Hf3Zr4ON6 [P1], far pair
functional: DFT (PBEsol)
remark: doubtful: it includes the strain energy of another functional's geometry
energy of the pair relative to the two isolated defects: 0.274 eV